DFT results

According to CCSD(T)//ωB97X-D3(BJ), the gas-phase dissociation GeBr → Ge + Br (remark: not checked against measurements; an atom's spin-orbit lowering may be too small) has a bond dissociation energy D_0 of 3.41 eV.

According to ωB97M-V//ωB97X-D3(BJ), I atom loss from gaseous SiHCl2I to form SiHCl2 (remark: not checked against measurements) has a bond dissociation energy D_0 of 3.12 eV.

According to ωB97M-V//ωB97X-D3(BJ), the gas-phase dissociation TiMe2 → TiMe + CH3 (remark: not checked against measurements) has a bond dissociation energy D_0 of 2.71 eV.

At the ωB97M-V//ωB97X-D3(BJ) level, the gas-phase dissociation SiH2Cl2 → SiHCl2 + H (remark: not checked against measurements) shows a bond dissociation energy D_0 of 3.90 eV.

According to r2SCAN-D4//ωB97X-D3(BJ), Cl atom loss from gaseous TaCl4(OSiH3) to form TaCl3(OSiH3) (remark: not checked against measurements) has a bond dissociation energy D_0 of 3.99 eV.

At the CCSD(T)//ωB97X-D3(BJ) level, Cl atom loss from gaseous RuCl4 to form RuCl3 (remark: not checked against measurements; a ground state's spin is unsure) shows a bond dissociation energy D_0 of 2.40 eV.

At the ωB97M-V//ωB97X-D3(BJ) level, the gas-phase dissociation Zr(NMe2)(OH) → Zr(NMe2) + OH (remark: not checked against measurements; a ground state's spin is unsure; spin-contaminated) shows a bond dissociation energy D_0 of 5.43 eV.

At the r2SCAN-D4//ωB97X-D3(BJ) level, the gas-phase dissociation AlHCl → AlH + Cl (remark: not checked against measurements) shows a bond dissociation energy D_0 of 3.99 eV.

According to B2GP-PLYP-D3(BJ)//ωB97X-D3(BJ), Cl atom loss from gaseous IrFCl3 to form IrFCl2 (remark: not checked against measurements) has a bond dissociation energy D_0 of 2.43 eV.

At the r2SCAN-D4//ωB97X-D3(BJ) level, homolytic cleavage of the Si–O bond in gaseous SiO (remark: not checked against measurements) shows a bond dissociation energy D_0 of 8.04 eV.

According to CCSD(T)//ωB97X-D3(BJ), the gas-phase dissociation ZrOBr → ZrBr + O (remark: not checked against measurements; some of this molecule's thresholds have a large triples correction; a ground state's spin is unsure) has a bond dissociation energy D_0 of 8.08 eV.

According to r2SCAN-D4//ωB97X-D3(BJ), the gas-phase dissociation Ti(OMe)3 → Ti(OMe)2 + OCH3 (remark: not checked against measurements) has a bond dissociation energy D_0 of 4.56 eV.

At the B2GP-PLYP-D3(BJ)//ωB97X-D3(BJ) level, Br atom loss from gaseous FeBr(CO) to form Fe(CO) (remark: not checked against measurements; a ground state's spin is unsure) shows a bond dissociation energy D_0 of 4.37 eV.

At the PBE0-D3(BJ)//ωB97X-D3(BJ) level, the gas-phase dissociation HfCl4(PH3) → HfCl3(PH3) + Cl (remark: not checked against measurements) shows a bond dissociation energy D_0 of 5.01 eV.

At the r2SCAN-D4//ωB97X-D3(BJ) level, the gas-phase dissociation GaMe2(OtBu) → GaMe(OtBu) + CH3 (remark: not checked against measurements) shows a bond dissociation energy D_0 of 2.87 eV.

At the r2SCAN-D4//ωB97X-D3(BJ) level, the gas-phase dissociation GaCl2(Me-amd) → GaCl2 + Me-amd (Me-amd: N,N'-dimethylacetamidinato) (remark: not checked against measurements) shows a bond dissociation energy D_0 of 3.90 eV.

At the ωB97M-V//ωB97X-D3(BJ) level, the gas-phase dissociation CoHCl → CoH + Cl (remark: not checked against measurements) shows a bond dissociation energy D_0 of 3.93 eV.

At the r2SCAN-D4//ωB97X-D3(BJ) level, the gas-phase dissociation ZnMeCl → ZnCl + CH3 (remark: not checked against measurements) shows a bond dissociation energy D_0 of 3.01 eV.

According to CCSD(T)//ωB97X-D3(BJ), the gas-phase dissociation CoCp(CO) → CoCp + CO (remark: not checked against measurements; some of this molecule's thresholds have a large triples correction) has a bond dissociation energy D_0 of 2.03 eV.

At the CCSD(T)//ωB97X-D3(BJ) level, the reaction Co(CO)(NO)(OH2)(g) → Co(NO)(OH2)(g) + CO(g) (remark: not checked against measurements; some of this molecule's thresholds have a large triples correction) shows a bond dissociation energy D_0 of 1.60 eV.

At the r2SCAN-D4//ωB97X-D3(BJ) level, the gas-phase dissociation HfCpMe → HfCp + CH3 (remark: not checked against measurements) shows a bond dissociation energy D_0 of 3.00 eV.

At the ωB97M-V//ωB97X-D3(BJ) level, the gas-phase dissociation AsCl2(NEtMe) → AsCl(NEtMe) + Cl (remark: not checked against measurements) shows a bond dissociation energy D_0 of 3.34 eV.

At the ωB97M-V//ωB97X-D3(BJ) level, homolytic cleavage of the Zn–H bond in gaseous ZnH (remark: not checked against measurements) shows a bond dissociation energy D_0 of 0.90 eV.

At the ωB97M-V//ωB97X-D3(BJ) level, Cl atom loss from gaseous GeCl2(NH2) to form GeCl(NH2) (remark: not checked against measurements) shows a bond dissociation energy D_0 of 1.88 eV.

At the B2GP-PLYP-D3(BJ)//ωB97X-D3(BJ) level, the gas-phase dissociation MoCl3(NMe2) → MoCl2(NMe2) + Cl (remark: not checked against measurements) shows a bond dissociation energy D_0 of 3.52 eV.

According to B2GP-PLYP-D3(BJ)//ωB97X-D3(BJ), F atom loss from gaseous C2F3I to form CFICF (parent molecule: trifluoroiodoethylene) (remark: not checked against measurements) has a bond dissociation energy D_0 of 5.32 eV.

At the r2SCAN-D4//ωB97X-D3(BJ) level, the gas-phase dissociation Rh(thd) → Rh + thd (thd: 2,2,6,6-tetramethyl-3,5-heptanedionato) (remark: not checked against measurements; a ground state's spin is unsure; an atom's spin-orbit lowering may be too small) shows a bond dissociation energy D_0 of 3.47 eV.

According to CCSD(T)//ωB97X-D3(BJ), the gas-phase dissociation Me2SO → CH3S(O)CH2 + H (parent molecule: dimethyl sulfoxide) (remark: not checked against measurements) has a bond dissociation energy D_0 of 4.32 eV.

At the PBE0-D3(BJ)//ωB97X-D3(BJ) level, the gas-phase dissociation RhCp(CO)(PH3) → RhCp(PH3) + CO (remark: not checked against measurements; a ground state's spin is unsure) shows a bond dissociation energy D_0 of 2.49 eV.

At the CCSD(T)//ωB97X-D3(BJ) level, the gas-phase dissociation TaS → Ta + S (remark: not checked against measurements; some of this molecule's thresholds have a large triples correction; includes a large, rough spin-orbit shift; a ground state's spin is unsure; an atom's spin-orbit lowering may be too small) shows a bond dissociation energy D_0 of 5.48 eV.

At the PBE0-D3(BJ)//ωB97X-D3(BJ) level, the gas-phase dissociation TaCl4(StBu) → TaCl4 + StBu (remark: not checked against measurements) shows a bond dissociation energy D_0 of 2.75 eV.

According to ωB97M-V//ωB97X-D3(BJ), the gas-phase dissociation HfCl(OH)2 → Hf(OH)2 + Cl (remark: not checked against measurements) has a bond dissociation energy D_0 of 5.03 eV.